DFT (PBEsol) predicts that BaCaMnO4 (I4mm) (+1.5% uniaxial strain along [001]) (remark: doubtful) has a m_h* (harmonic average over directions) of 1.701 m_e.
DFT (r2SCAN) gives triclinic SrSbS4 (P-1) (-1.5% biaxial strain in the (001) plane) a m_h* (harmonic average over directions) of 1.226 m_e, a strain energy of 1.949 meV/atom and an average of the two in-plane principal stresses (tension taken as positive) of -0.774 GPa.